Calculations on Au on Mo's site at the 1/2⟨111⟩ edge dislocation in Mo (molybdenum) (Im-3m) (b = 1/2⟨111⟩, line direction ⟨112⟩, slip plane (110), defect spacing of 7.7 Å along the line) with GGA-PBEsol yield an Au nearest-neighbour distance at the dislocation core of 2.71 Å, a Löwdin atomic charge of Au at the dislocation core of 0.52 e, a lowest-energy site to core center distance of 1.8 Å and an excess Voronoi volume of its most stable site in the clean dislocation core of 15.5 %.
With GGA-PBEsol, we obtain for Au on Rh's site at the 1/2⟨110⟩ 60° dislocation in Rh (metallic rhodium) (Fm-3m) (b = 1/2⟨110⟩, line direction ⟨110⟩, slip plane (111), defect spacing of 8.0 Å along the line) an Au nearest-neighbour distance at the dislocation core of 2.64 Å, a Löwdin atomic charge of Au at the dislocation core of 0.46 e, a lowest-energy site to core center distance of 3.0 Å and an excess Voronoi volume of its most stable site in the clean dislocation core of 7.3 %.